Calculated properties

## gaseous Cr(C5H4Me)2, from the crystal with space group P21/c, 4 formula units per primitive cell
rev-vdW-DF2 results
harmonic frequency of the softest vibrational mode: 34 cm-1

## gaseous Si4O4Cl8 (SMILES Cl[Si]1(Cl)O[Si](Cl)(Cl)O[Si](Cl)(Cl)O[Si](Cl)(Cl)O1), from the crystal with space group P-1, 1 formula unit per primitive cell
rev-vdW-DF2 results
harmonic frequency of the softest vibrational mode: 2 cm-1